Computed values

Crystal  Space group  Case  Theory  Remark  Result
Se3Te3Ti2V  P3m1  -  PBE+D3(BJ)  -  density of states within about 0.2 eV of the Fermi level 0.492 states/eV per atom; spin polarisation near the Fermi level 17.16 %; largest spin moment on one atom 1.017 μB
C4Ta2TiV  P2/m  -  DFT-PBEsol  -  density of states within about 0.2 eV of the Fermi level 0.398 states/eV per atom
IPPd8  P-4  ε_[110] = +1%, uniaxial  DFT-PBEsol  -  density of states within about 0.2 eV of the Fermi level 0.479 states/eV per atom
ZrSb2  Fddd  -2.25% biaxial strain in the (100) plane  WC  -  density of states within about 0.2 eV of the Fermi level 0.628 states/eV per atom
Cu3PSb  Pmm2  fixed Cu3PAs cell  r²SCAN+D3(BJ)  -  density of states within about 0.2 eV of the Fermi level 0.428 states/eV per atom
N5Nb3Zr2  R-3m  -  optB88-vdW  doubtful  density of states within about 0.2 eV of the Fermi level 0.470 states/eV per atom
C2NbSi  P3m1  biaxially strained by +2.4% in the (11-20) plane  DFT-PBE  -  density of states within about 0.2 eV of the Fermi level 0.275 states/eV per atom; energy relative to the unstrained cell 17.67 meV/atom; mean in-plane stress, positive in tension 9.386 GPa
Cd5S4Te  R-3m  -  LDA (VWN)  -  density of states within about 0.2 eV of the Fermi level 0.146 states/eV per atom
Fe2CoNi  Fm-3m  -  vdW-DF-cx  -  density of states within about 0.2 eV of the Fermi level 1.466 states/eV per atom; mean Fermi velocity 2.002 10⁵ m/s; spin polarisation near the Fermi level -80.16 %; largest spin moment on one atom 2.668 μB
trinickel phosphide  Pm-3m  -  PBE+D2  -  density of states within about 0.2 eV of the Fermi level 0.975 states/eV per atom; mean Fermi velocity 2.254 10⁵ m/s
TaW4  C2/m  biaxially strained by -2.4% in the (001) plane  DFT-PBE  -  density of states within about 0.2 eV of the Fermi level 0.385 states/eV per atom; energy relative to the unstrained cell 29.50 meV/atom; mean in-plane stress, positive in tension -11.87 GPa
CGeSn2  R3m  ε_[1-100] = -1%, uniaxial  optB88-vdW  -  density of states within about 0.2 eV of the Fermi level 0.196 states/eV per atom; mean Fermi velocity 4.424 10⁵ m/s
Ge2O6Ti  I4/mmm  fixed Hf2TiO6 cell  DFT (r2SCAN)  doubtful  density of states within about 0.2 eV of the Fermi level 0.040 states/eV per atom
GeNiPbTi  Pmn2_1  -  DFT (r2SCAN)  -  density of states within about 0.2 eV of the Fermi level 0.375 states/eV per atom
Ni3Ag3Sn2  Pm  -  DFT-PBEsol  -  density of states within about 0.2 eV of the Fermi level 0.480 states/eV per atom
LiMgPt4  P-6  biaxially strained by +1.2% in the (0001) plane  PW91  -  density of states within about 0.2 eV of the Fermi level 0.515 states/eV per atom; energy relative to the unstrained cell 4.192 meV/atom; mean in-plane stress, positive in tension 3.602 GPa
tetragonal As2BaNi2  I4/mmm  -  DFT-PBEsol  -  density of states within about 0.2 eV of the Fermi level 0.752 states/eV per atom
Ba2GeO5Zn  Pmm2  -  DFT-PBE  -  density of states within about 0.2 eV of the Fermi level 0.104 states/eV per atom
Cd3O2Se  P-3m1  -  WC  -  density of states within about 0.2 eV of the Fermi level 0.140 states/eV per atom
CrNbS2Se2  P3m1  fixed CrVS2Se2 cell  optB88-vdW  doubtful  density of states within about 0.2 eV of the Fermi level 0.515 states/eV per atom
ordered Ta0.4Nb0.6C  R-3m  -  DFT-PBE  -  density of states within about 0.2 eV of the Fermi level 0.371 states/eV per atom
Cu4Ni3  I4/mmm  at 4 gigapascals  DFT-PBEsol  -  density of states within about 0.2 eV of the Fermi level 0.879 states/eV per atom; spin polarisation near the Fermi level -39.45 %; largest spin moment on one atom 0.384 μB
CeHgSn  P6_3mc  -  DFT (r2SCAN)  -  density of states within about 0.2 eV of the Fermi level 1.754 states/eV per atom; spin polarisation near the Fermi level 66.91 %; largest spin moment on one atom 1.130 μB
ordered Zr0.5Ti0.5Si  Pmmn  fixed ZrTiGe2 cell  optB88-vdW  -  density of states within about 0.2 eV of the Fermi level 0.483 states/eV per atom